Calculated properties

compound  space group  case  functional  remark  compression modulus [GPa]
rubidium gallium bismuth hydride (RbGaBiH)  P3m1  -  optB88-vdW  -  23
Ti-In compound Ti$_{3}$In$_{2}$  R-3m  -  PET-OMat-S (machine-learned potential)  -  95
beryllium manganese telluride (BeMn$_{3}$Te$_{4}$)  P-4m2  -  SevenNet-0 (machine-learned potential)  not the ground state  42
ordered Mg$_{0.5}$Cd$_{0.5}$  P4/mmm  -  DFT-PBEsol  -  50
Co-Pd compound Co$_{7}$Pd  P-6m2  -  MACE-MPA-0 (machine-learned potential)  -  191
aluminum iron nickel carbide (AlFeNi$_{2}$C)  P4/mmm  -  PET-OMat-S (machine-learned potential)  -  208
Zn$_{2}$Hg$_{2}$SeTe$_{3}$  P3m1  -  MACE-MPA-0 (machine-learned potential)  -  41
Ti-Pt-In compound Ti$_{2}$Pt$_{2}$In  P4/mbm  -  PET-OMat-S (machine-learned potential)  -  150
W₄TiNbCN₅  #6  -  MACE-MPA-0 (machine-learned potential)  -  361
Pt5Al  P4/mmm  -  EAM (force field)  -  230
Ta-V compound TaV$_{6}$  I4/mmm  on the lattice of TaNb6  PET-MAD-S 1.6 (machine-learned potential)  -  64
Zn7Cu  Fmmm  -  MACE-MPA-0 (machine-learned potential)  -  71
titanium manganese boride (Ti$_{7}$MnB$_{8}$)  Cm  -  PET-OMat-S (machine-learned potential)  -  183
Mn-Fe-Zn compound MnFeZn$_{2}$  I4/mmm  at 3 GPa  DFT (r2SCAN)  -  132
C$_{6}$H$_{18}$B$_{3}$Cl$_{6}$N$_{3}$Ge$_{3}$  R3c  -  HSE06+D3(BJ)  -  10
Co-Pt-Cu compound CoPt$_{5}$Cu$_{4}$  P4/mmm  -  PET-OMat-S (machine-learned potential)  -  186
Hf-Zr-Ru-Sn compound Hf$_{2}$Zr$_{4}$RuSn$_{2}$  Amm2  -  DFT (r2SCAN)  -  119
indium chromium nickel selenide (InCr$_{4}$NiSe$_{8}$)  F-43m  -  DFT-PBEsol  doubtful  79
BaSrCu2Se2F2  P4mm  -  SevenNet-l3i5 (machine-learned potential)  -  58
Mg-Rh-Al compound MgRh$_{4}$Al$_{3}$  I4/mmm  -  PET-MAD-S 1.6 (machine-learned potential)  -  169
potassium iridium selenide (KIrSe$_{2}$)  P-3m1  on the lattice of KIrS2  DFT (r2SCAN)  -  115
rhodium nickel phosphide (RhNiP)  P4/nmm  -  MACE-MPA-0 (machine-learned potential)  -  236
Co$_{8}$InGeAl$_{6}$  Fmmm  -  MACE-MPA-0 (machine-learned potential)  -  180
indium aluminum antimonide (InAl$_{6}$Sb$_{7}$)  R3  -  SevenNet-0+D3(BJ) (machine-learned potential)  -  53